C14H10Au2CuN6 (P21/c) | r²SCAN+rVV10 | principal component of the electric field gradient at the gold site -93.3 ×10²¹ V/m² | gold electric field gradient (EFG) asymmetry parameter 0.05